[LAK + Landauer transport] W-decorated (21-31) twin boundary of hcp-Ru, substitutional (Ru replaced), solute loading 1.07 atoms per nm² (remark: the same calculation in r2SCAN missed its lab check on pure metals' clean boundaries; may not be converged): increase in resistance-area product over the clean boundary = 0.026 fΩ m², area-specific resistance = 0.805 fΩ m², 1 − T̄ (T̄ = mean electron transmission probability) = 55.0 %, Landauer conductance divided by cross-sectional area = 0.6838 ×10¹⁵ S/m²
[PBEsol + Landauer transport] S at the Σ11 (113)[1-10] symmetric tilt grain boundary in fcc Cu, substituting for Cu, 4.72 solute atoms per nm² (remark: the same calculation in r2SCAN missed its lab check on pure metals' clean boundaries; may not be converged): increase in resistance-area product over the clean boundary = 0.624 fΩ m², area-specific resistance = 0.689 fΩ m², 1 − T̄ (T̄ = mean electron transmission probability) = 43.9 %, Landauer conductance divided by cross-sectional area = 0.6377 ×10¹⁵ S/m²
[r2SCAN + Landauer transport] grain-boundary Al in bcc Mo (Σ5 (001) twist), substitutional (Mo replaced), solute loading 2.01 atoms per nm² (remark: this method missed its lab check on pure metals' clean boundaries; may not be converged): increase in resistance-area product over the clean boundary = 0.070 fΩ m², area-specific resistance = 1.19 fΩ m², 1 − T̄ (T̄ = mean electron transmission probability) = 59.5 %, Landauer conductance divided by cross-sectional area = 0.5002 ×10¹⁵ S/m²
[LAK + Landauer transport] NiAl (CsCl structure) Σ3 (112)[1-10] STGB containing Zn substituted for Ni, boundary loaded with 4.98 solute atoms per nm² (remark: the same calculation in r2SCAN missed its lab check on pure metals' clean boundaries; may not be converged): increase in resistance-area product over the clean boundary = 0.101 fΩ m², area-specific resistance = 0.407 fΩ m², 1 − T̄ (T̄ = mean electron transmission probability) = 29.9 %, Landauer conductance divided by cross-sectional area = 0.7338 ×10¹⁵ S/m²
[LAK + Landauer transport] N at the asymmetric 60° grain boundary (-9 3 4)/(-5 -1 20) in C11b MoSi2, lowest arrangement found, 3.32 solute atoms per nm² (remark: the same calculation in r2SCAN missed its lab check on pure metals' clean boundaries; the solute changed the boundary's structure; sensitive to the cell, as the crystal has few channels; may not be converged): increase in resistance-area product over the clean boundary = 11.1 fΩ m², area-specific resistance = 37.3 fΩ m², mean electron reflectance with the (-9 3 4) grain as the incident side = 79.5 %, mean electron reflectance with the (-5 -1 20) grain as the incident side = 82.1 %, Landauer conductance divided by cross-sectional area = 0.02165 ×10¹⁵ S/m²
[PBEsol + Landauer transport] Cu at the Σ11 (113)[1-10] symmetric tilt grain boundary in fcc Rh, substitutional (Rh replaced), solute loading 8.35 atoms per nm² (remark: the same calculation in r2SCAN missed its lab check on pure metals' clean boundaries; may not be converged): increase in resistance-area product over the clean boundary = 0.192 fΩ m², area-specific resistance = 0.393 fΩ m², 1 − T̄ (T̄ = mean electron transmission probability) = 48.0 %, Landauer conductance divided by cross-sectional area = 1.220 ×10¹⁵ S/m²
[r2SCAN + Landauer transport] interstitial O at the asymmetric 52.2° grain boundary (3 -4 0)/(2 -11 10) (Σ75) in CsCl-type RuAl, site ranked 115 of 127 from the most stable by a learned potential, 0.75 solute atoms per nm² (remark: this method missed its lab check on pure metals' clean boundaries): increase in resistance-area product over the clean boundary = 0.171 fΩ m², area-specific resistance = 1.51 fΩ m², mean electron reflectance with the (3 -4 0) grain as the incident side = 67.2 %, mean electron reflectance with the (2 -11 10) grain as the incident side = 67.3 %, Landauer conductance divided by cross-sectional area = 0.4450 ×10¹⁵ S/m²
[r2SCAN + Landauer transport] S on the Co site at the Σ11 (113)[1-10] symmetric tilt grain boundary of fluorite-structured CoSi2, boundary loaded with 1.07 solute atoms per nm² (remark: this method missed its lab check on pure metals' clean boundaries; may not be converged): increase in resistance-area product over the clean boundary = 0.13 fΩ m², area-specific resistance = 2.11 fΩ m², 1 − T̄ (T̄ = mean electron transmission probability) = 62.9 %, Landauer conductance divided by cross-sectional area = 0.2976 ×10¹⁵ S/m²
[LAK + Landauer transport] tin at a Σ5 coincidence-site-lattice symmetric tilt boundary in fcc Ir, (210) plane and [001] tilt axis, substitutional (Ir replaced), solute loading 6.05 atoms per nm² (remark: the same calculation in r2SCAN missed its lab check on pure metals' clean boundaries; may not be converged): increase in resistance-area product over the clean boundary = 0.55 fΩ m², area-specific resistance = 1.04 fΩ m², 1 − T̄ (T̄ = mean electron transmission probability) = 67.7 %, Landauer conductance divided by cross-sectional area = 0.6537 ×10¹⁵ S/m²
[PBEsol + Landauer transport] S substituting for Sc at the Σ3 (112)[1-10] symmetric tilt grain boundary in L12 Al3Sc, boundary loaded with 1.22 solute atoms per nm² (remark: the same calculation in r2SCAN missed its lab check on pure metals' clean boundaries; may not be converged): increase in resistance-area product over the clean boundary = 0.17 fΩ m², area-specific resistance = 1.91 fΩ m², 1 − T̄ (T̄ = mean electron transmission probability) = 51.8 %, Landauer conductance divided by cross-sectional area = 0.2717 ×10¹⁵ S/m²
[LAK + Landauer transport] O interstitial at a (011) twin boundary in C54-phase TiSi2, 3.53 solute atoms per square nanometre, a-axis shortest, c-axis longest (remark: the same calculation in r2SCAN missed its lab check on pure metals' clean boundaries): increase in resistance-area product over the clean boundary = 0.862 fΩ m², area-specific resistance = 1.67 fΩ m², 1 − T̄ (T̄ = mean electron transmission probability) = 50.8 %, Landauer conductance divided by cross-sectional area = 0.3034 ×10¹⁵ S/m²
[PBEsol + Landauer transport] S replacing Si at a (101) twin boundary in NiSi (MnP-type), boundary loaded with 0.99 solute atoms per nm² (remark: the same calculation in r2SCAN missed its lab check on pure metals' clean boundaries; a lower structure may exist; may not be converged): increase in resistance-area product over the clean boundary = -0.080 fΩ m², area-specific resistance = 1.53 fΩ m², 1 − T̄ (T̄ = mean electron transmission probability) = 49.1 %, Landauer conductance divided by cross-sectional area = 0.3218 ×10¹⁵ S/m²
[LAK + Landauer transport] N at the asymmetric 31° grain boundary (-5 -3 4)/(-3 2 1) in θ-CuAl2, lowest-energy solute arrangement identified, 3.63 per nm² (remark: the same calculation in r2SCAN missed its lab check on pure metals' clean boundaries; the solute changed the boundary's structure): increase in resistance-area product over the clean boundary = 0.278 fΩ m², area-specific resistance = 1.31 fΩ m², mean electron reflectance with the (-5 -3 4) grain as the incident side = 55.6 %, mean electron reflectance with the (-3 2 1) grain as the incident side = 54.3 %, Landauer conductance divided by cross-sectional area = 0.4186 ×10¹⁵ S/m²